Simulation summary

Formula & Symmetry & System & Theory & Surface energy [J/m2] \\
\hline
Sb$_{3}$Te$_{2}$Se$_{2}$ & C2/m, monoclinic & (001) face, slab thickness = 14.3 Å & PET-OMAD-S (machine-learned potential) & 0.1 \\